Simulation summary

crystal, symmetry, functional, DOS near E_F (about ±0.4 eV) [states/eV per atom]
IrSrGe3, "Fmm2, orthorhombic", r²SCAN, 0.356